Calculated properties

r2SCAN meta-GGA gives interstitial N at the perfect 60° dislocation in Si [Fd-3m] (Burgers vector 1/2⟨110⟩, line along ⟨110⟩, glide plane (111), core structure: glide set, with a 5/7 ring and its core atoms paired along the line, one defect per 15.4 Å of line) (remark: this method missed its lab check) a dislocation binding energy of the defect with charge +1, positive if attractive of 1.80 eV and a dislocation binding energy of the defect with charge -1, positive if attractive of 1.94 eV.